Simulation summary

Formula  Symmetry  System  Theory  Remark  Result  measured
triclinic Li6Nb2PO6  P1, #1  dopants far apart  HISS  doubtful  theoretical widest band gap in the vicinity of the Fermi level 1.493 eV  -
rhombohedral FrPbF3  R3c, #161  -  optPBE-vdW  doubtful  theoretical widest band gap in the vicinity of the Fermi level 3.123 eV; theoretical electronic gap between occupied and empty levels 3.123 eV  -
YScInN3  Pmmn  Pb substituting for In, 1 in 8  DFT-r2SCAN  -  theoretical widest band gap in the vicinity of the Fermi level 0.969 eV; theoretical electronic gap between occupied and empty levels 0.000 eV  -
monoclinic Y2Zr2O7  C2/m, #12  -  DFT-PBEsol  -  theoretical widest band gap in the vicinity of the Fermi level 4.406 eV; theoretical electronic gap between occupied and empty levels 4.406 eV  -
orthorhombic Li4Mn2Br7Cl  Imm2, #44  mid pair  mBEEF  -  theoretical widest band gap in the vicinity of the Fermi level 3.048 eV; theoretical electronic gap between occupied and empty levels 3.048 eV  -
A-type La2O3  -  silicon substitutional on oxygen (SiO) (6-fold site), 5.56% Si doping  RS-DDH  doubtful  theoretical widest band gap in the vicinity of the Fermi level 1.076 eV  undoped La2O3 (P-3m1): band gap 5.4 eV
trigonal CsRhSe2  P-3m1, #164  -  DFT-HSE06  -  theoretical widest band gap in the vicinity of the Fermi level 1.835 eV; theoretical electronic gap between occupied and empty levels 1.835 eV  -
monoclinic Al6AsSb5  Cm, #8  -  DD-RSH-CAM  -  theoretical widest band gap in the vicinity of the Fermi level 1.528 eV; theoretical electronic gap between occupied and empty levels 1.528 eV  -
triclinic Ca2Zn2P3  P-1, #2  oxygen substitutional on phosphorus (OP) (next to 3 Ca and 4 Zn), on 1 of 12 sublattice sites  CAM-B3LYP  doubtful: a missing or small moment may come from starting with too little spin, or none  theoretical widest band gap in the vicinity of the Fermi level 1.223 eV; theoretical electronic gap between occupied and empty levels 0.000 eV; total magnetic moment per cell 0.000 μB; maximum local spin moment 0.000 μB  -
tetragonal AgCuAl2S4  I-42m, #121  indium substitutional on aluminum (InAl), on 1 of 8 sublattice sites  B3PW91  -  theoretical widest band gap in the vicinity of the Fermi level 2.625 eV; theoretical electronic gap between occupied and empty levels 2.625 eV  -
tetragonal Cs2GeI4  I4/mmm, #139  neutral iodine vacancy (VI) (next to 2 Ge), cell size N_atoms = 35  vdW-DF-cx  doubtful  theoretical widest band gap in the vicinity of the Fermi level 1.116 eV  -
orthorhombic Ga2GeO5  Pnnm, #58  tungsten substitutional on germanium (WGe), on 1 of 4 sublattice sites  DD-PBE0  -  theoretical widest band gap in the vicinity of the Fermi level 3.303 eV; theoretical electronic gap between occupied and empty levels 2.047 eV; total magnetic moment per cell 2 μB  -
Zn2STe  Cm  Se substituting for Te (site 2 of 3), 1 in 9  r2SCANh  -  theoretical widest band gap in the vicinity of the Fermi level 1.388 eV; theoretical electronic gap between occupied and empty levels 1.388 eV  undoped ZnS0.5Te0.5 (alloy): band gap 2.36 eV
Rb5AuO2Po  P4/mmm  neutral O vacancy, 36-atom cell  MS1  -  theoretical widest band gap in the vicinity of the Fermi level 0.722 eV; theoretical electronic gap between occupied and empty levels 0.722 eV  -
orthorhombic In2GaAl2As5  Imm2, #44  neutral antisite aluminum on the arsenic sublattice (AlAs) (site 1 of 5), cell size N_atoms = 30  DFT-HSE06  -  theoretical widest band gap in the vicinity of the Fermi level 0.390 eV; theoretical electronic gap between occupied and empty levels 0.000 eV; total magnetic moment per cell 2 μB; maximum local spin moment 0.289 μB  -
trigonal MgPbSnS3  P3m1, #156  -  DFT-HSE06  -  theoretical widest band gap in the vicinity of the Fermi level 0.579 eV; theoretical electronic gap between occupied and empty levels 0.579 eV  -